DFT results

## W3Se5S, sheet, +1% biaxial strain in its plane
GFN1-xTB (tight binding) results
energy relative to the unstrained cell: 2.328 meV/atom
mean in-plane stress, positive in tension: 1.194 N/m

## CaZnFe4O8 (space group #160), uniaxial strain ε = -4.5% along [1-100]
GGA-PBE results
volume: 11 Å³ per atom